compound	space group	system	method	remark	result
CaLaP$_2$Pd$_5$	P4/mmm	Hf$_{Ca}$ center, sublattice concentration 1/4	vdW-DF2	doubtful: it includes the strain energy of another functional's geometry	substitution energy 0.38 eV
As$_3$BGa$_3$N	P1	Ga$_{As}^{0}$ center (next to 4 Ga), 32-atom cell, μ$_i$ = μ$_i$(pure element)	DFT (r2SCAN)	-	defect formation energy 1.75 eV
Hf3Ta2NbC6	P-1	neutral Nb-on-Hf antisite (site 1 of 2), 24-atom cell	MS-B86bl	-	density of states within about 0.4 eV of the Fermi level 0.281 states/eV per atom
GaInSe$_2$	Pmm2	-	r²SCAN+D3(BJ)	-	mean electron mass 0.13 electron masses
Sn$_3$SrTi (11$\bar{2}$0) surface	P6$_3$/mmc	3.5 Å thin film	vdW-DF-cx	-	density of states within about 0.2 eV of the Fermi level 1.594 states/eV per atom
Ca$_2$Ir$_3$V	P6$_3$/mmc	-	r²SCAN+SOC	doubtful: it includes the strain energy of another functional's geometry	energy of formation -0.53 eV per atom
ScZrS	P4/nmm	-	hybrid DFT (HSE06)	doubtful: it includes the strain energy of another functional's geometry	energy of formation -1.31 eV per atom
PtSn2	P21/c	(001) surface, 12.0 Å film	DFT (r2SCAN)	-	mean distance to the nearest neighbour 2.639 Å; distance between the film's outermost nuclei 9.351 Å; shortest distance between two atoms 2.622 Å
NbPdSi (110) surface	Pnma	4.9 Å thin film	hybrid DFT (HSE06)	-	theoretical band gap 0.00 eV
GeNb$_2$	I4/mcm	Hf$_{Nb}$ center, sublattice concentration 1/16	DFT (r2SCAN)	-	lattice constant a 6.216 Å; lattice constant c 5.324 Å; mean distance from the doped site to its 15 nearest neighbours 3.100 Å; change in volume per atom 0.675 %
σ-nickel pyrophosphate (010) surface	-	14.7 Å thin film	HISS	not the ground state	theoretical band gap 5.70 eV
Mo$_4$Rh$_5$Zn	P4/mmm	-	HISS	-	theoretical band gap 0.00 eV